Relaxed structures from a DFT study of these cases:
- an In vacancy with added H near the interface of amorphous HfO2 on amorphous In2O3
- an In vacancy near the interface of amorphous HfO2 on amorphous In2O3

They can include metastable forms and reference structures, such as a clean host or a free molecule. Learned potentials proposed many of the starting structures, and made any amorphous part.

A periodic cell (Hf40In51O158, charge +1), relaxed in r2SCAN:
249
Lattice="11 0 0 0 11 0 0 0 26.2338" pbc="T T T"
O 10.895 9.496 0.017
O 9.539 7.13 0.231
Hf 7.728 8.161 0.19
Hf 5.65 5.442 0.331
O 5.867 9.463 0.256
O 0.022 4.604 0.456
In 1.862 5.714 0.538
O 3.963 6.425 0.54
In 9.855 0.248 0.603
O 1.097 0.819 0.582
O 7.751 0.899 0.746
O 2.755 3.683 1.003
O 2.839 9.647 1.123
In 5.759 0.332 1.396
In 0.807 2.917 1.428
In 4.371 8.268 1.422
O 3.815 1.265 1.603
O 8.708 9.335 1.647
O 6.577 7.185 1.67
O 9.95 1.988 1.881
In 10.758 8.308 1.884
In 7.962 2.835 2.049
O 5.626 4.579 2.116
O 1.543 7.219 2.094
In 2.17 0.128 2.448
O 6.137 1.995 2.665
In 4.227 3.046 2.712
O 1.068 4.73 2.945
O 0.255 10.147 3.084
O 8.271 4.644 3.151
O 5.68 10.117 3.21
O 1.426 1.929 3.299
In 7.524 9.09 3.296
O 4.314 7.429 3.399
In 6.491 5.91 3.474
In 10.196 5.298 3.625
O 10.015 7.412 3.704
In 2.406 6.39 3.796
In 10.353 1.37 3.891
O 8.313 1.893 4.082
O 3.557 4.459 4.212
O 7.154 7.539 4.534
O 2.769 10.483 4.467
In 6.415 0.866 4.551
O 4.413 1.932 4.657
In 1.612 3.569 4.691
O 10.465 3.367 4.763
In 4.317 8.958 4.865
O 7.972 10.319 4.922
In 0.89 9.541 5.033
O 2.323 7.985 5.32
In 8.343 3.551 5.437
O 6.455 4.938 5.425
O 1.327 5.548 5.612
In 8.989 7.49 5.616
O 10.824 0.432 5.679
O 9.295 5.46 5.72
In 4.859 3.618 5.838
In 3.284 0.801 6.084
O 5.197 10.584 6.141
O 6.76 2.324 6.203
O 1.943 2.522 6.457
O 10.449 8.821 6.459
In 9.107 10.524 6.604
O 4.702 7.784 6.671
In 2.696 6.648 7.028
In 10.812 4.905 7.067
In 6.103 6.206 7.165
O 7.651 7.78 7.196
O 4.252 5.075 7.291
O 9.741 3.034 7.45
In 0.433 1.55 7.528
O 4.286 2.184 7.522
O 2.005 10.816 7.525
In 6.116 1.25 7.843
In 5.899 9.197 7.81
O 7.554 10.675 8.052
O 1.645 4.97 8.174
O 10.265 0.016 8.347
O 10.179 6.427 8.399
In 3.054 3.543 8.541
In 0.458 9.18 8.52
O 7.332 5.042 8.621
O 1.808 7.626 8.661
O 4.927 10.747 9.005
In 8.323 7.062 9.106
O 6.117 7.618 9.193
In 2.858 0.278 9.448
O 1.632 2.074 9.375
In 8.798 3.379 9.355
O 6.761 2.221 9.589
O 9.663 8.807 9.75
In 0.791 5.992 9.786
In 8.83 10.753 9.931
O 10.561 4.247 9.988
In 6.1 4.32 10.207
O 4.102 4.006 10.26
O 1.455 10 10.291
O 9.466 1.648 10.643
In 5.842 0.572 10.815
O 7.151 9.907 11.001
In 0.502 2.793 11.128
O 3.84 0.845 11.225
O 8.022 7.056 11.229
O 3.771 7.359 11.182
O 7.903 4.064 11.277
In 5.882 7.859 11.256
O 1.718 4.82 11.514
O 0.565 7.242 11.536
In 2.226 8.596 11.531
O 5.828 5.751 11.773
In 9.692 8.133 11.785
In 3.719 5.389 11.962
In 8.403 2.397 12.42
O 6.763 1.104 12.562
O 9.325 9.989 12.677
In 3.424 2.056 12.807
O 10.268 3.616 12.781
In 7.75 5.567 12.834
O 1.356 1.939 12.897
In 0.225 5.497 12.906
O 4.432 3.746 13.158
O 5.688 8.777 13.174
O 2.851 9.121 13.418
In 7.242 10.198 13.397
O 9.562 6.694 13.468
O 10.449 9.454 13.534
O 9.275 1.649 14.133
O 7.206 3.616 14.09
O 3.925 6.153 14.158
O 3.782 0.942 14.484
Hf 0.072 2.598 14.547
O 1.095 4.54 14.505
O 6.726 6.104 14.569
In 2.067 10.609 14.559
Hf 4.319 8.181 14.672
Hf 5.393 4.407 14.816
O 0.97 7.168 14.9
O 8.171 8.913 15.003
O 6.899 0.408 15.209
Hf 10.028 8.105 15.185
O 0.53 0.638 15.287
O 1.054 8.548 15.464
Hf 7.96 2.321 15.584
Hf 2.428 5.572 15.604
O 9.617 3.707 15.66
O 3.5 3.904 15.89
O 5.745 8.386 15.986
O 3.531 9.848 15.992
Hf 4.871 0.701 16.17
O 5.843 2.692 16.176
O 9.189 6.575 16.31
O 3.245 7.296 16.339
Hf 7.034 6.996 16.405
O 0.835 2.634 16.607
Hf 8.024 10.249 16.612
O 9.114 0.955 16.659
O 5.618 5.442 16.676
O 10.002 9.44 16.841
Hf 9.335 4.785 17.301
Hf 0.095 0.895 17.36
O 1.758 5.166 17.444
Hf 2.275 8.663 17.4
O 7.961 3.299 17.494
O 6.137 10.753 17.497
O 3.604 1.233 17.596
Hf 2.512 3.195 17.668
O 7.757 8.468 17.766
O 1.422 10.453 17.869
Hf 6.183 4.085 17.988
O 0.651 7.6 18.147
O 7.565 5.717 18.213
O 4.357 3.506 18.545
O 10.579 4.536 18.799
Hf 9.906 8.68 18.796
O 8.427 10.465 18.811
O 1.476 1.739 18.936
O 10.063 1.634 19.068
O 3.181 9.085 19.152
Hf 6.517 9.723 19.154
Hf 2.893 0.227 19.378
Hf 1.186 5.902 19.383
O 5.808 7.891 19.392
O 3.14 6.291 19.63
O 2.089 3.949 19.662
O 9.06 7.24 19.873
O 4.913 10.771 19.932
Hf 0.201 3.002 20.144
O 6.107 4.521 20.071
Hf 7.137 6.447 20.189
O 10.46 9.935 20.245
Hf 8.921 0.665 20.428
Hf 4.062 3.738 20.522
Hf 4.022 7.71 20.527
O 7.183 1.842 20.6
O 0.507 7.467 20.678
O 3.642 1.762 20.77
O 7.156 10.284 21.068
O 0.256 4.963 21.212
O 1.914 10.798 21.188
O 8.407 5.184 21.275
O 9.548 2.557 21.361
Hf 5.6 0.831 21.543
O 5.474 6.685 21.507
Hf 0.83 9.151 21.735
Hf 7.44 3.532 21.832
Hf 9.885 6.574 21.839
O 1.064 2.516 22.003
O 3.171 4.756 22.007
O 7.8 7.64 21.978
O 2.78 8.126 22.044
O 5.349 2.902 22.144
O 9.316 0.169 22.369
O 10.011 8.566 22.644
O 4.245 10.968 22.737
Hf 2.45 1.102 22.831
Hf 8.047 9.597 22.879
Hf 1.299 4.481 23.04
O 6.457 4.812 23.205
O 0.645 6.497 23.239
Hf 10.218 1.835 23.288
Hf 6.492 6.829 23.365
O 6.779 0.357 23.525
O 8.186 2.805 23.519
Hf 4.437 4.423 23.619
O 6.174 8.86 23.642
O 0.793 0.631 23.806
O 2.989 2.841 23.831
O 1.167 9.072 23.819
O 9.204 6.309 23.879
O 4.561 6.462 23.948
O 10.742 3.695 24.04
Hf 2.639 7.34 23.992
O 2.497 5.256 24.533
Hf 5.038 10.329 24.528
Hf 10.493 7.896 24.672
O 8.606 9.047 24.798
O 3.133 0.436 24.875
O 3.554 8.923 24.904
O 9.356 1.159 25.023
Hf 7.432 1.807 25.107
In 9.424 4.825 25.381
O 6.897 6.58 25.412
O 5.005 3.877 25.5
O 5.496 1.132 25.602
O 1.322 7.43 25.62
Hf 1.817 10.065 25.584
In 3.559 2.24 25.883
O 7.836 3.658 26.219

A periodic cell (Hf40In51O158, charge +2, net moment 1 μB), relaxed in r2SCAN:
249
Lattice="11 0 0 0 11 0 0 0 26.2338" pbc="T T T"
O 10.884 9.489 0.011
O 9.531 7.12 0.233
Hf 7.72 8.143 0.203
Hf 5.651 5.435 0.338
O 5.847 9.447 0.266
O 0.015 4.594 0.456
O 3.957 6.412 0.529
In 9.842 0.238 0.613
O 1.084 0.82 0.577
In 1.853 5.702 0.553
O 7.741 0.889 0.749
O 2.749 3.678 1
O 2.817 9.66 1.109
In 5.751 0.322 1.404
In 0.799 2.908 1.418
In 4.326 8.26 1.404
O 3.811 1.264 1.604
O 8.702 9.329 1.646
O 6.582 7.147 1.656
O 9.941 1.984 1.882
In 10.764 8.309 1.88
In 7.955 2.834 2.055
O 5.626 4.567 2.12
O 1.563 7.236 2.087
In 2.163 0.133 2.446
O 6.135 1.988 2.669
In 4.225 3.043 2.715
O 1.071 4.748 2.937
O 0.25 10.153 3.076
O 8.272 4.643 3.153
O 5.681 10.126 3.23
O 1.424 1.939 3.293
In 7.527 9.107 3.304
O 4.316 7.441 3.388
In 6.495 5.912 3.468
In 10.196 5.307 3.619
O 10.035 7.423 3.707
In 2.41 6.4 3.797
In 10.354 1.385 3.892
O 8.313 1.9 4.093
O 3.56 4.465 4.21
O 7.163 7.542 4.524
O 2.767 10.494 4.467
In 6.415 0.876 4.56
O 4.415 1.938 4.664
In 1.615 3.583 4.683
O 10.469 3.382 4.764
In 4.32 8.971 4.856
O 7.969 10.327 4.933
In 0.888 9.543 5.02
O 2.33 7.998 5.32
In 8.341 3.566 5.431
O 6.454 4.945 5.417
O 1.336 5.561 5.611
In 8.996 7.507 5.612
O 10.837 0.447 5.676
O 9.292 5.475 5.717
In 4.856 3.627 5.839
In 3.284 0.81 6.085
O 6.76 2.342 6.213
O 5.195 10.595 6.153
O 1.954 2.547 6.455
O 10.454 8.841 6.461
In 9.117 10.546 6.599
O 4.707 7.794 6.672
In 2.702 6.668 7.03
In 10.818 4.932 7.056
In 6.112 6.218 7.139
O 7.645 7.794 7.187
O 4.259 5.087 7.293
In 0.441 1.581 7.517
O 4.282 2.187 7.538
O 9.751 3.061 7.455
O 2.011 10.839 7.539
In 5.902 9.216 7.8
In 6.119 1.269 7.854
O 7.563 10.697 8.054
O 1.645 5 8.178
O 10.276 0.052 8.338
O 10.177 6.459 8.386
In 3.055 3.57 8.53
In 0.477 9.222 8.512
O 7.326 5.067 8.621
O 1.818 7.659 8.67
O 4.947 10.759 9.032
In 8.325 7.092 9.098
O 6.145 7.672 9.214
In 8.797 3.42 9.345
O 1.634 2.107 9.377
In 2.87 0.316 9.451
O 6.771 2.23 9.607
O 9.666 8.849 9.738
In 0.783 6.037 9.776
In 8.838 10.805 9.899
O 10.547 4.302 9.997
In 6.095 4.336 10.201
O 4.098 4.014 10.263
O 1.463 10.035 10.296
O 9.476 1.69 10.648
In 5.853 0.575 10.833
In 0.495 2.844 11.106
O 7.231 9.944 11.065
O 3.844 0.832 11.25
O 8.042 7.072 11.234
O 3.786 7.358 11.178
O 7.898 4.095 11.272
In 5.891 7.862 11.268
O 1.71 4.866 11.515
O 0.555 7.3 11.535
In 2.254 8.611 11.492
O 5.835 5.759 11.784
In 9.682 8.198 11.766
In 3.724 5.389 11.958
In 8.375 2.423 12.401
O 6.747 1.125 12.59
In 3.409 2.056 12.812
O 10.23 3.7 12.783
In 7.77 5.596 12.828
O 9.446 10.009 12.773
O 1.333 1.992 12.877
In 0.233 5.569 12.898
O 4.438 3.735 13.153
O 5.714 8.782 13.185
O 2.873 9.075 13.408
In 7.277 10.21 13.395
O 9.586 6.793 13.483
O 10.521 9.592 13.696
O 9.277 1.664 14.103
O 7.231 3.627 14.102
O 3.941 6.132 14.162
O 3.736 0.944 14.503
Hf 0.037 2.661 14.472
O 1.076 4.568 14.495
O 6.745 6.11 14.568
In 2.109 10.551 14.566
Hf 4.348 8.152 14.667
Hf 5.402 4.405 14.803
O 0.989 7.184 14.915
O 8.196 8.919 15.018
O 6.9 0.403 15.213
O 0.502 0.615 15.245
Hf 10.049 8.11 15.224
O 1.081 8.557 15.49
Hf 7.952 2.312 15.582
Hf 2.432 5.551 15.607
O 9.661 3.681 15.706
O 3.504 3.887 15.884
O 5.759 8.377 15.995
O 3.553 9.819 15.992
Hf 4.877 0.687 16.171
O 5.841 2.676 16.163
O 9.204 6.574 16.328
Hf 7.042 6.986 16.412
O 3.258 7.26 16.352
O 0.939 2.39 16.45
O 9.104 0.946 16.642
Hf 8.012 10.239 16.625
O 5.622 5.429 16.664
O 10.033 9.5 16.882
Hf 9.32 4.783 17.321
Hf 0.031 0.801 17.434
O 1.7 5.069 17.41
Hf 2.294 8.621 17.421
O 7.949 3.288 17.483
O 6.129 10.735 17.499
O 3.622 1.208 17.609
Hf 2.541 3.148 17.663
O 7.778 8.455 17.766
O 1.442 10.426 17.851
Hf 6.177 4.076 17.983
O 0.65 7.565 18.122
O 7.555 5.704 18.215
O 4.346 3.491 18.533
O 10.571 4.485 18.791
Hf 9.912 8.649 18.816
O 8.415 10.461 18.817
O 1.448 1.723 18.898
O 10.047 1.61 19.068
O 3.186 9.082 19.166
Hf 6.511 9.709 19.165
Hf 2.899 0.206 19.39
Hf 1.174 5.869 19.378
O 5.803 7.876 19.387
O 3.116 6.3 19.572
O 2.094 3.92 19.652
O 9.041 7.219 19.876
O 4.915 10.757 19.941
O 6.092 4.502 20.062
Hf 0.201 2.978 20.156
Hf 7.122 6.428 20.201
O 10.464 9.928 20.231
Hf 8.898 0.649 20.449
Hf 4.061 3.71 20.527
Hf 4.011 7.683 20.524
O 7.173 1.829 20.607
O 0.482 7.456 20.644
O 3.628 1.742 20.766
O 7.158 10.27 21.072
O 0.257 4.943 21.191
O 1.899 10.785 21.184
O 8.403 5.159 21.269
O 9.547 2.53 21.361
O 5.459 6.666 21.499
Hf 5.602 0.81 21.565
Hf 0.827 9.128 21.734
Hf 7.43 3.518 21.842
Hf 9.875 6.553 21.841
O 1.062 2.499 22.002
O 3.17 4.747 21.988
O 7.786 7.616 21.981
O 2.762 8.105 22.031
O 5.338 2.883 22.145
O 9.312 0.148 22.377
O 10.002 8.547 22.632
O 4.229 10.947 22.736
Hf 2.446 1.09 22.837
Hf 8.04 9.577 22.89
Hf 1.298 4.467 23.038
O 6.444 4.804 23.194
O 0.647 6.485 23.211
Hf 10.21 1.819 23.3
Hf 6.472 6.822 23.372
O 6.763 0.35 23.515
O 8.182 2.792 23.521
Hf 4.425 4.416 23.621
O 6.161 8.853 23.638
O 0.791 0.618 23.82
O 2.978 2.836 23.823
O 1.154 9.059 23.815
O 9.211 6.293 23.88
O 4.544 6.459 23.935
O 10.738 3.685 24.032
Hf 2.621 7.329 23.994
O 2.493 5.243 24.522
Hf 5.026 10.317 24.536
Hf 10.481 7.884 24.674
O 8.595 9.028 24.798
O 3.131 0.44 24.872
O 3.533 8.919 24.904
O 9.346 1.145 25.027
Hf 7.423 1.802 25.118
In 9.419 4.814 25.385
O 6.891 6.567 25.402
O 5.006 3.869 25.494
O 5.492 1.118 25.604
O 1.299 7.396 25.613
Hf 1.797 10.08 25.571
In 3.561 2.239 25.885
O 7.829 3.649 26.219

A periodic cell (Hf40In51O158, charge +3), relaxed in r2SCAN:
249
Lattice="11 0 0 0 11 0 0 0 26.2338" pbc="T T T"
O 10.891 9.478 0.015
O 9.531 7.124 0.246
Hf 7.722 8.145 0.188
Hf 5.661 5.419 0.336
O 5.859 9.456 0.26
O 0.012 4.579 0.479
In 1.883 5.654 0.487
O 3.966 6.399 0.544
In 9.823 0.217 0.602
O 1.091 0.795 0.581
O 7.737 0.897 0.743
O 2.74 3.656 1.003
O 2.784 9.584 1.153
In 5.761 0.321 1.4
In 0.793 2.861 1.375
In 4.383 8.254 1.397
O 3.812 1.244 1.601
O 8.697 9.344 1.639
O 6.569 7.173 1.665
O 9.936 1.962 1.874
In 10.736 8.312 1.873
In 7.955 2.835 2.048
O 5.623 4.561 2.124
O 1.504 7.14 2.08
In 2.169 0.12 2.452
O 6.14 1.979 2.674
In 4.226 3.028 2.715
O 1.067 4.804 2.959
O 8.254 4.649 3.149
O 0.258 10.14 3.077
O 5.671 10.114 3.222
O 1.427 1.957 3.272
In 7.521 9.101 3.296
O 4.315 7.433 3.39
In 6.473 5.919 3.471
In 10.165 5.324 3.605
O 10.019 7.433 3.698
In 2.443 6.398 3.819
In 10.352 1.377 3.881
O 8.318 1.919 4.096
O 3.551 4.458 4.204
O 7.158 7.545 4.527
O 2.763 10.498 4.471
In 6.415 0.876 4.562
O 4.412 1.942 4.662
O 10.477 3.393 4.716
In 1.614 3.582 4.685
In 4.324 8.977 4.853
O 7.977 10.338 4.913
In 0.887 9.547 5.03
O 2.328 7.997 5.312
In 8.331 3.581 5.431
O 6.449 4.952 5.422
O 1.355 5.555 5.625
In 8.987 7.511 5.614
O 10.832 0.452 5.669
O 9.305 5.478 5.71
In 4.856 3.628 5.843
In 3.286 0.812 6.088
O 5.198 10.6 6.144
O 6.759 2.345 6.209
O 1.948 2.543 6.447
O 10.448 8.838 6.461
In 9.111 10.547 6.594
O 4.702 7.8 6.667
In 2.709 6.673 7.038
In 10.826 4.942 7.059
In 6.105 6.223 7.151
O 7.646 7.796 7.192
O 4.255 5.09 7.295
O 9.761 3.075 7.445
In 0.44 1.577 7.521
O 4.28 2.195 7.532
O 2.007 10.839 7.536
In 5.897 9.222 7.8
In 6.118 1.274 7.851
O 7.559 10.698 8.046
O 1.641 4.993 8.192
O 10.27 0.049 8.334
O 10.168 6.433 8.415
In 3.058 3.569 8.541
In 0.475 9.227 8.519
O 7.327 5.07 8.623
O 1.802 7.654 8.66
O 4.943 10.768 9.02
In 8.314 7.097 9.106
O 6.127 7.666 9.205
In 8.795 3.423 9.341
O 1.631 2.103 9.375
In 2.869 0.31 9.453
O 6.773 2.241 9.599
O 9.667 8.845 9.747
In 0.798 6.034 9.794
In 8.833 10.801 9.9
O 10.54 4.302 10.026
In 6.092 4.339 10.203
O 4.097 4.017 10.27
O 1.461 10.032 10.297
O 9.476 1.69 10.638
In 5.852 0.591 10.825
O 7.21 9.953 11.048
In 0.504 2.82 11.115
O 3.848 0.846 11.239
O 8.02 7.097 11.237
O 3.763 7.361 11.182
O 7.899 4.101 11.273
In 5.866 7.873 11.258
O 1.708 4.85 11.523
O 0.558 7.284 11.544
In 2.238 8.622 11.523
O 5.829 5.77 11.774
In 9.688 8.178 11.769
In 3.719 5.394 11.97
In 8.391 2.43 12.4
O 6.76 1.134 12.582
O 9.421 10.037 12.744
In 3.425 2.061 12.813
O 10.244 3.644 12.784
In 7.752 5.603 12.823
O 1.353 1.981 12.885
In 0.223 5.536 12.906
O 4.451 3.743 13.154
O 5.692 8.787 13.172
O 2.856 9.111 13.423
In 7.245 10.211 13.395
O 9.569 6.753 13.467
O 10.495 9.524 13.584
O 9.287 1.656 14.105
O 7.243 3.626 14.1
O 3.933 6.144 14.161
O 3.757 0.953 14.501
Hf 0.085 2.621 14.519
O 1.086 4.553 14.498
O 6.737 6.085 14.577
In 2.088 10.593 14.582
Hf 4.323 8.171 14.667
Hf 5.391 4.394 14.822
O 0.975 7.178 14.899
O 8.2 8.932 14.982
O 6.902 0.407 15.209
O 0.481 0.607 15.231
Hf 10.03 8.092 15.224
O 1.059 8.549 15.474
Hf 7.953 2.309 15.597
Hf 2.43 5.563 15.607
O 9.644 3.676 15.686
O 3.506 3.899 15.886
O 5.767 8.373 15.966
O 3.552 9.834 15.994
Hf 4.871 0.687 16.176
O 5.849 2.684 16.167
O 9.187 6.561 16.314
O 3.249 7.284 16.341
Hf 7.031 6.974 16.428
O 0.897 2.532 16.532
O 9.111 0.94 16.639
Hf 8.016 10.232 16.613
O 5.618 5.43 16.684
O 10.007 9.446 16.858
Hf 9.331 4.771 17.315
Hf 0.071 0.862 17.385
O 1.734 5.122 17.43
Hf 2.277 8.64 17.414
O 7.959 3.282 17.493
O 6.136 10.734 17.494
O 3.615 1.221 17.604
Hf 2.531 3.174 17.673
O 7.759 8.451 17.76
O 1.431 10.444 17.834
Hf 6.186 4.074 17.999
O 0.648 7.581 18.14
O 7.568 5.7 18.222
O 4.358 3.494 18.544
O 10.581 4.503 18.795
Hf 9.907 8.664 18.811
O 8.426 10.451 18.81
O 1.464 1.729 18.917
O 10.055 1.617 19.058
O 3.173 9.085 19.16
Hf 6.514 9.71 19.16
Hf 2.897 0.216 19.385
Hf 1.183 5.882 19.386
O 5.806 7.877 19.385
O 3.129 6.295 19.605
O 2.095 3.932 19.661
O 9.051 7.23 19.88
O 4.915 10.756 19.936
Hf 0.202 2.982 20.149
O 6.102 4.508 20.075
Hf 7.13 6.434 20.203
O 10.467 9.927 20.243
Hf 8.912 0.65 20.436
Hf 4.064 3.719 20.528
Hf 4.018 7.699 20.523
O 7.18 1.83 20.604
O 0.498 7.455 20.669
O 3.639 1.746 20.768
O 7.16 10.27 21.069
O 0.257 4.947 21.206
O 1.907 10.789 21.187
O 8.409 5.167 21.273
O 9.552 2.534 21.359
O 5.466 6.678 21.505
Hf 5.602 0.817 21.551
Hf 0.829 9.138 21.739
Hf 7.439 3.52 21.837
Hf 9.881 6.559 21.841
O 1.065 2.501 22.005
O 3.174 4.747 22.004
O 7.797 7.619 21.988
O 2.776 8.117 22.041
O 5.346 2.888 22.148
O 9.316 0.153 22.373
O 10.009 8.55 22.644
O 4.239 10.953 22.739
Hf 2.448 1.087 22.834
Hf 8.046 9.582 22.884
Hf 1.304 4.461 23.034
O 6.454 4.804 23.203
O 0.664 6.488 23.224
Hf 10.218 1.818 23.294
Hf 6.474 6.823 23.369
O 6.774 0.351 23.521
O 8.194 2.803 23.524
Hf 4.439 4.408 23.618
O 6.172 8.853 23.647
O 0.795 0.614 23.816
O 2.988 2.828 23.828
O 1.164 9.055 23.827
O 9.227 6.293 23.89
O 4.548 6.452 23.941
Hf 2.636 7.331 23.987
O 10.754 3.678 24.051
O 2.495 5.237 24.535
Hf 5.034 10.32 24.528
Hf 10.485 7.884 24.675
O 8.606 9.035 24.801
O 3.132 0.423 24.884
O 3.544 8.909 24.923
O 9.35 1.147 25.026
Hf 7.426 1.799 25.104
In 9.422 4.801 25.38
O 6.894 6.567 25.408
O 5.003 3.864 25.5
O 5.493 1.12 25.6
O 1.305 7.385 25.622
Hf 1.809 10.059 25.579
In 3.571 2.228 25.878
O 7.821 3.658 26.223

A periodic cell (Hf40In51O158, charge -3), relaxed in r2SCAN:
249
Lattice="11 0 0 0 11 0 0 0 26.2338" pbc="T T T"
O 10.903 9.518 0.041
Hf 7.72 8.22 0.198
O 5.873 9.521 0.217
Hf 5.535 5.533 0.302
O 9.524 7.184 0.259
O 0.011 4.623 0.414
In 9.85 0.265 0.586
O 1.1 0.836 0.574
In 1.813 5.77 0.601
O 3.896 6.548 0.615
O 7.743 0.912 0.727
O 2.732 3.724 0.991
O 2.86 9.663 1.14
In 5.748 0.382 1.365
In 0.782 2.948 1.43
O 3.787 1.296 1.58
In 4.452 8.366 1.562
O 6.541 7.314 1.73
O 8.693 9.385 1.664
O 9.935 1.999 1.853
In 10.699 8.357 1.95
In 7.955 2.879 2.026
O 5.584 4.666 2.082
O 1.469 7.261 2.155
In 2.157 0.14 2.46
O 6.105 2.058 2.614
In 4.191 3.11 2.668
O 1.026 4.743 2.889
O 8.26 4.721 3.037
O 5.66 10.093 3.097
O 0.238 10.171 3.128
O 1.391 1.935 3.28
In 7.515 9.074 3.326
In 6.51 5.935 3.476
O 4.297 7.483 3.497
In 10.171 5.315 3.642
O 9.883 7.417 3.707
In 2.384 6.439 3.827
In 10.304 1.349 3.867
O 8.268 1.933 4.021
O 3.5 4.534 4.167
O 2.748 10.485 4.45
In 6.354 0.901 4.492
O 4.311 2.024 4.56
O 7.116 7.555 4.606
O 10.43 3.359 4.678
In 1.577 3.587 4.661
O 7.944 10.385 4.871
In 4.322 8.994 4.999
In 0.898 9.606 5.146
O 6.447 4.957 5.4
O 2.308 8.001 5.363
In 8.33 3.497 5.483
O 1.228 5.552 5.559
O 10.704 0.41 5.661
O 9.27 5.404 5.714
In 8.946 7.426 5.707
In 4.831 3.663 5.779
In 3.236 0.849 6.044
O 5.159 10.762 5.984
O 6.694 2.327 6.141
O 1.82 2.491 6.408
O 10.39 8.789 6.438
In 9.011 10.457 6.622
O 4.714 7.925 6.803
In 2.653 6.623 7.013
In 10.766 4.784 7.1
O 4.205 5.125 7.19
In 6.048 6.225 7.18
O 9.623 2.908 7.301
O 7.627 7.748 7.316
O 4.245 2.27 7.39
O 1.907 10.757 7.391
In 0.354 1.435 7.497
In 5.999 1.171 7.723
O 7.459 10.649 8.022
O 1.649 4.904 8.093
O 10.168 6.388 8.315
In 5.893 9.07 8.271
O 10.19 10.906 8.359
In 2.996 3.453 8.528
O 7.369 4.894 8.517
O 1.753 7.55 8.599
In 0.304 9.001 8.577
O 4.67 10.793 8.796
In 8.689 3.225 9.248
In 8.317 6.884 9.168
O 5.947 7.14 9.211
O 1.581 1.95 9.281
In 2.67 0.086 9.454
O 6.608 2.161 9.492
O 10.554 4.07 9.655
In 0.776 5.879 9.733
O 9.533 8.664 9.681
In 8.677 10.601 9.983
In 6.079 4.344 10.133
O 4.084 4.034 10.16
O 6.518 9.601 10.345
O 1.38 9.766 10.328
O 9.355 1.589 10.502
In 5.65 0.506 10.696
In 0.407 2.686 10.986
O 3.691 0.85 11.162
O 7.877 4.004 11.184
O 7.965 7.04 11.238
O 3.584 7.314 11.347
In 5.754 7.75 11.303
O 1.666 4.632 11.409
O 0.413 7.016 11.4
O 5.77 5.646 11.81
In 3.648 5.287 11.922
In 9.676 8.194 11.851
In 1.921 8.477 11.909
O 8.804 10.053 12.002
In 8.319 2.275 12.313
O 6.703 0.929 12.369
O 10.235 3.492 12.591
O 1.222 1.677 12.701
In 3.264 1.978 12.834
In 7.783 5.507 12.767
In 0.241 5.336 12.923
O 4.303 3.666 13.165
O 5.848 8.688 13.235
O 0.178 8.943 13.246
O 9.544 6.594 13.401
In 7.354 10.184 13.449
O 3.077 9.049 13.551
O 7.107 3.478 13.925
O 9.207 1.469 14.006
O 4.06 6.076 14.207
O 1.341 4.051 14.327
Hf 0.084 2.429 14.366
O 3.734 0.895 14.514
O 0.966 6.577 14.496
O 6.874 5.968 14.576
In 2.082 10.416 14.681
Hf 5.417 4.382 14.768
Hf 4.509 8.1 14.775
Hf 10.512 7.993 14.897
O 8.668 9.079 14.968
O 6.898 0.389 15.17
O 9.634 3.694 15.167
O 0.734 0.752 15.387
Hf 2.402 5.538 15.447
Hf 8.001 2.373 15.486
O 1.061 8.896 15.796
O 3.502 3.886 15.943
O 6.063 8.254 15.984
Hf 4.905 0.662 16.143
O 3.769 9.792 16.09
O 5.967 2.688 16.234
O 9.499 6.45 16.304
O 3.243 7.22 16.326
Hf 7.338 6.829 16.424
O 9.07 1.077 16.645
O 5.715 5.378 16.601
Hf 8.145 10.245 16.592
O 0.498 2.817 16.752
Hf 10.126 4.566 16.885
O 8.233 3.677 17.222
O 1.423 5.18 17.248
O 10.131 9.893 17.208
Hf 0.054 0.809 17.397
Hf 2.286 8.646 17.368
O 6.173 10.683 17.428
O 3.62 1.319 17.556
Hf 2.528 3.191 17.616
O 8 8.462 17.749
Hf 6.343 4.117 17.945
O 1.579 10.507 17.938
O 0.654 7.64 18.217
O 7.342 5.901 18.311
O 4.389 3.638 18.494
Hf 9.929 8.696 18.83
O 1.483 1.766 18.918
O 10.519 4.544 18.9
O 8.319 10.557 18.883
O 10.072 1.606 19.107
Hf 6.492 9.778 19.145
O 3.23 9.118 19.219
Hf 2.905 0.251 19.347
Hf 1.108 5.928 19.37
O 5.822 7.961 19.492
O 2.092 4.008 19.569
O 3.085 6.33 19.557
O 4.957 10.929 19.85
O 9.05 7.261 19.968
Hf 0.197 3.025 20.106
O 6.16 4.474 20.116
Hf 7.125 6.467 20.213
O 10.429 9.962 20.31
Hf 8.911 0.68 20.455
Hf 4.081 3.788 20.464
Hf 3.991 7.703 20.517
O 7.188 1.876 20.614
O 0.504 7.501 20.717
O 3.637 1.836 20.772
O 7.086 10.315 21.127
O 0.279 5.011 21.235
O 1.924 10.824 21.19
O 9.552 2.592 21.364
O 8.4 5.226 21.36
Hf 5.589 0.885 21.523
O 5.44 6.66 21.551
Hf 7.432 3.567 21.832
Hf 0.824 9.189 21.756
Hf 9.872 6.615 21.858
O 1.075 2.562 21.992
O 3.175 4.782 21.983
O 7.781 7.695 22.04
O 2.781 8.124 22.068
O 5.35 2.93 22.174
O 9.287 0.201 22.405
O 10.007 8.602 22.682
O 4.253 10.999 22.721
Hf 2.446 1.133 22.803
Hf 8.019 9.626 22.897
Hf 1.298 4.514 23.027
Hf 10.218 1.871 23.27
O 6.462 4.823 23.264
O 0.624 6.528 23.283
Hf 6.494 6.842 23.384
O 8.188 2.821 23.518
O 6.784 0.368 23.577
Hf 4.431 4.441 23.601
O 6.158 8.872 23.679
O 0.787 0.656 23.76
O 2.985 2.867 23.83
O 1.166 9.095 23.842
O 9.172 6.356 23.919
O 10.735 3.729 24.022
O 4.571 6.47 24.033
Hf 2.635 7.357 24.014
O 2.493 5.282 24.524
Hf 5.032 10.359 24.53
Hf 10.486 7.927 24.7
O 8.607 9.106 24.83
O 3.116 0.452 24.863
O 3.551 8.953 24.895
O 9.377 1.199 25.023
Hf 7.437 1.816 25.095
In 9.402 4.832 25.359
O 4.953 3.934 25.514
O 6.878 6.623 25.463
O 5.471 1.195 25.588
O 1.324 7.464 25.646
Hf 1.834 10.066 25.611
In 3.529 2.265 25.871
O 7.848 3.65 26.194
